Computed values

Within r2SCAN+rVV10, Ca6Bi2AsP (space group P2_1/c, monoclinic) is found to have a maximum phonon frequency of 321 cm^-1, a highest zone-centre LO frequency of 321 cm^-1, an average phonon frequency ⟨ω⟩ of 145 cm^-1, an equivalent Debye temperature for the first phonon frequency moment of 278 K, a widest phononic band gap of 11 cm^-1 and a zero-point vibrational energy (ZPVE) of 26.9 meV atom⁻¹. Within r2SCAN, CuRu2O6 (space group P42/mnm) (remark: may be too low, without LO-TO splitting) is found to have a maximum phonon frequency of 745 cm^-1. Ag2AsPS4 (space group P1, triclinic) was studied in r2SCAN+rVV10, where its maximum phonon frequency equals 499 cm^-1, its highest zone-centre LO frequency equals 499 cm^-1, its average phonon frequency ⟨ω⟩ equals 199 cm^-1, its equivalent Debye temperature for the first phonon frequency moment equals 382 K, its widest phononic band gap equals 51 cm^-1 and its zero-point vibrational energy (ZPVE) equals 37.0 meV atom⁻¹. LaAgMo2O8 (silver lanthanum molybdate) (space group I-4, tetragonal) was studied in r2SCAN, where its maximum phonon frequency equals 899 cm^-1, its highest zone-centre LO frequency equals 896 cm^-1, its average phonon frequency ⟨ω⟩ equals 345 cm^-1, its equivalent Debye temperature for the first phonon frequency moment equals 662 K, its widest phononic band gap equals 341 cm^-1 and its zero-point vibrational energy (ZPVE) equals 64.2 meV atom⁻¹. SnVO2 (space group C2/m, monoclinic) was studied in r2SCAN+U (remark: may be too low, without LO-TO splitting), where its maximum phonon frequency equals 581 cm^-1. Within r2SCAN, MgInAlF6 (space group P312) is found to have a maximum phonon frequency of 684 cm^-1, a highest zone-centre LO frequency of 683 cm^-1, an average phonon frequency ⟨ω⟩ of 304 cm^-1, an equivalent Debye temperature for the first phonon frequency moment of 582 K, a widest phononic band gap of 30 cm^-1 and a zero-point vibrational energy (ZPVE) of 56.5 meV atom⁻¹. LaAg3P2S8 (space group C2/c, monoclinic) was studied in r2SCAN, where its maximum phonon frequency equals 580 cm^-1, its highest zone-centre LO frequency equals 578 cm^-1, its average phonon frequency ⟨ω⟩ equals 217 cm^-1, its equivalent Debye temperature for the first phonon frequency moment equals 416 K, its widest phononic band gap equals 102 cm^-1 and its zero-point vibrational energy (ZPVE) equals 40.3 meV atom⁻¹. Within r2SCAN+rVV10, Hg3ZrS2Cl6 (space group P21/c) is found to have a maximum phonon frequency of 357 cm^-1, a highest zone-centre LO frequency of 357 cm^-1, an average phonon frequency ⟨ω⟩ of 158 cm^-1, an equivalent Debye temperature for the first phonon frequency moment of 302 K, a widest phononic band gap of 70 cm^-1 and a zero-point vibrational energy (ZPVE) of 29.3 meV atom⁻¹. Ce2N2Se (space group P-3m1, trigonal) was studied in r2SCAN, where its maximum phonon frequency equals 568 cm^-1, its highest zone-centre LO frequency equals 566 cm^-1, its average phonon frequency ⟨ω⟩ equals 243 cm^-1, its equivalent Debye temperature for the first phonon frequency moment equals 466 K, its widest phononic band gap equals 0 cm^-1 and its zero-point vibrational energy (ZPVE) equals 45.2 meV atom⁻¹. Ba2PdO3 (space group Immm, orthorhombic) was studied in r2SCAN (remark: has imaginary modes; may be too low, without LO-TO splitting), where its maximum phonon frequency equals 660 cm^-1. Within r2SCAN+U, CrOF3 (chromium oxide trifluoride) (space group P4_1, tetragonal) is found to have a maximum phonon frequency of 1096 cm^-1, a highest zone-centre LO frequency of 1096 cm^-1, an average phonon frequency ⟨ω⟩ of 363 cm^-1, an equivalent Debye temperature for the first phonon frequency moment of 697 K, a widest phononic band gap of 335 cm^-1 and a zero-point vibrational energy (ZPVE) of 67.5 meV atom⁻¹. Within r2SCAN+U, LaCrSbO6 (space group Cc, monoclinic) is found to have a maximum phonon frequency of 731 cm^-1, a highest zone-centre LO frequency of 731 cm^-1, an average phonon frequency ⟨ω⟩ of 371 cm^-1, an equivalent Debye temperature for the first phonon frequency moment of 712 K, a widest phononic band gap of 18 cm^-1 and a zero-point vibrational energy (ZPVE) of 69.1 meV atom⁻¹.